{"formula": "KHgBr3", "sg": "Pm-3m", "xc": "optB88-vdW", "average volume per atom [Å³/atom]": 34.6}
{"formula": "Ni2AgCu5", "sg": "C2/m", "case": "+2% uniaxial strain along [001]", "xc": "PBEsol", "average volume per atom [Å³/atom]": 11.8}